Calculated properties

formula, symmetry, method, average volume per atom [A^3/atom]
Sb4SSeTe4, Pm, BEEF-vdW, 32.9